Simulation summary

Br8Cs2Pu3 (space group C2/m, monoclinic) by r2SCAN+rVV10 -> first-neighbor distance r(Pu–Br) 2.94 Å, first-neighbor distance r(Cs–Br) 3.45 Å
KBeMnSe3 (space group Cmcm) by r2SCAN meta-GGA -> first-neighbor distance r(Be–Se) 2.23 Å, first-neighbor distance r(Mn–Se) 2.57 Å, first-neighbor distance r(K–Se) 3.28 Å
AlRh2Y2 (space group Immm, orthorhombic) by r2SCAN meta-GGA -> first-neighbor distance r(Rh–Al) 2.53 Å, first-neighbor distance r(Y–Rh) 2.94 Å
F9InTl3V2 (space group C2/m, monoclinic) by r2SCAN+U -> first-neighbor distance r(V–F) 1.95 Å, first-neighbor distance r(In–F) 2.55 Å, first-neighbor distance r(Tl–F) 2.89 Å
Cl2Cu3O6Se2 (space group P-1, triclinic) by r2SCAN+U -> first-neighbor distance r(Se–O) 1.70 Å, first-neighbor distance r(Cu–O) 1.92 Å, first-neighbor distance r(Cu–Cl) 2.23 Å
orthorhombic erbium cobaltate by r2SCAN+U -> first-neighbor distance r(Co–O) 1.91 Å, first-neighbor distance r(Er–O) 2.19 Å
BPt6SiSr2 (space group R-3m, rhombohedral) by r2SCAN meta-GGA -> first-neighbor distance r(Pt–B) 2.13 Å, first-neighbor distance r(Pt–Si) 2.47 Å, first-neighbor distance r(Sr–Pt) 3.12 Å
CuF5Sc (space group C2/c, monoclinic) by r2SCAN+U -> first-neighbor distance r(Cu–F) 1.88 Å, first-neighbor distance r(Sc–F) 1.99 Å
Mg6O8VZn (space group P4/mmm, tetragonal) by r2SCAN+U -> first-neighbor distance r(Zn–O) 2.09 Å, first-neighbor distance r(Mg–O) 2.11 Å, first-neighbor distance r(V–O) 2.12 Å
Fe3O8Te (space group P2, monoclinic) by r2SCAN+U -> first-neighbor distance r(Fe–O) 1.84 Å, first-neighbor distance r(Te–O) 1.91 Å
Co8Fe3Ga4Sc (space group R-3m, rhombohedral) by r2SCAN meta-GGA -> first-neighbor distance r(Co–Ga) 2.42 Å, first-neighbor distance r(Fe–Co) 2.43 Å, first-neighbor distance r(Sc–Co) 2.52 Å
MgCoRuSn (space group F-43m) by r2SCAN meta-GGA -> first-neighbor distance r(Co–Sn) 2.69 Å, first-neighbor distance r(Mg–Ru) 2.69 Å
HfPdAu4 (space group C2/m) by r2SCAN meta-GGA -> distance between nearest gold atoms 2.82 Å, first-neighbor distance r(Hf–Pd) 2.82 Å
BiHgOS (space group C2, monoclinic) by r2SCAN meta-GGA -> first-neighbor distance r(Bi–O) 2.24 Å, first-neighbor distance r(Hg–S) 2.40 Å
La2CeNpN4 (space group P2/m) by r2SCAN meta-GGA -> first-neighbor distance r(Np–N) 2.43 Å, first-neighbor distance r(Ce–N) 2.51 Å, first-neighbor distance r(La–N) 2.63 Å
Ge3Ti2 (space group Cmce, orthorhombic) by r2SCAN meta-GGA -> first-neighbor distance r(Ti–Ge) 2.55 Å
Li2AgBiBr6 (space group C2) by r2SCAN+rVV10 -> first-neighbor distance r(Li–Br) 2.72 Å, first-neighbor distance r(Ag–Br) 2.84 Å, first-neighbor distance r(Bi–Br) 2.86 Å
BiCl12Cs4Sb (space group I41/amd, tetragonal) by r2SCAN+rVV10 -> first-neighbor distance r(Sb–Cl) 2.40 Å, first-neighbor distance r(Bi–Cl) 2.70 Å, first-neighbor distance r(Cs–Cl) 3.51 Å
Sc3CuC4 (space group Immm) by r2SCAN meta-GGA -> distance between nearest carbon atoms 1.41 Å, first-neighbor distance r(Cu–C) 2.19 Å, first-neighbor distance r(Sc–C) 2.34 Å
C18H28CuN6O10 (space group P-1, triclinic) by r2SCAN+rVV10 -> first-neighbor distance r(H–O) 0.98 Å, first-neighbor distance r(N–H) 1.02 Å, first-neighbor distance r(H–C) 1.08 Å, first-neighbor distance r(N–O) 1.23 Å, first-neighbor distance r(C–O) 1.26 Å, distance between nearest carbon atoms 1.38 Å
C34H42Si4 (space group P-1, triclinic) by r2SCAN+rVV10 -> first-neighbor distance r(C–H) 1.08 Å, distance between nearest carbon atoms 1.22 Å, first-neighbor distance r(Si–C) 1.83 Å
Hf2Rh3Zr (space group P4/mmm, tetragonal) by r2SCAN meta-GGA -> first-neighbor distance r(Hf–Rh) 2.72 Å, first-neighbor distance r(Zr–Rh) 2.97 Å
Pd3Si2Sr (space group C2/m, monoclinic) by r2SCAN meta-GGA -> first-neighbor distance r(Pd–Si) 2.37 Å, distance between nearest silicon atoms 2.39 Å, first-neighbor distance r(Sr–Pd) 3.26 Å
FeCoGeSi (space group P21) by r2SCAN meta-GGA -> first-neighbor distance r(Fe–Si) 2.29 Å, first-neighbor distance r(Co–Ge) 2.33 Å, first-neighbor distance r(Co–Si) 2.33 Å
Ag2Ba2Ga3 (space group C2/m, monoclinic) by r2SCAN meta-GGA -> distance between nearest gallium atoms 2.54 Å, first-neighbor distance r(Ag–Ga) 2.75 Å, first-neighbor distance r(Ba–Ag) 3.25 Å
ZnCrO4 (zinc chromate(VI)) (space group P21/c, monoclinic) by r2SCAN meta-GGA -> first-neighbor distance r(Cr–O) 1.63 Å, first-neighbor distance r(Zn–O) 1.97 Å
Pb(SCN)2 (space group C2/c) by r2SCAN+rVV10 -> first-neighbor distance r(C–N) 1.18 Å, first-neighbor distance r(C–S) 1.62 Å, first-neighbor distance r(Pb–N) 2.66 Å
Ba3Ni2P4 (space group C2/m, monoclinic) by r2SCAN meta-GGA -> distance between nearest phosphorus atoms 2.22 Å, first-neighbor distance r(Ni–P) 2.28 Å, first-neighbor distance r(Ba–P) 3.14 Å
Au3Ge4MgSr2 (space group P-4m2, tetragonal) by r2SCAN meta-GGA -> first-neighbor distance r(Au–Ge) 2.55 Å, first-neighbor distance r(Mg–Ge) 2.71 Å, first-neighbor distance r(Sr–Ge) 3.37 Å
Au2RbSe2Tl (space group Amm2, orthorhombic) by r2SCAN+rVV10 -> first-neighbor distance r(Au–Se) 2.44 Å, first-neighbor distance r(Tl–Au) 3.13 Å, first-neighbor distance r(Rb–Se) 3.34 Å
BaSrHgSb2 (space group Cmc21) by r2SCAN+rVV10 -> first-neighbor distance r(Hg–Sb) 2.89 Å, first-neighbor distance r(Sr–Sb) 3.27 Å, first-neighbor distance r(Ba–Sb) 3.44 Å
AuZn6Zr2 (space group P-3m1, trigonal) by r2SCAN meta-GGA -> distance between nearest zinc atoms 2.52 Å, first-neighbor distance r(Au–Zn) 2.55 Å, first-neighbor distance r(Zr–Zn) 2.97 Å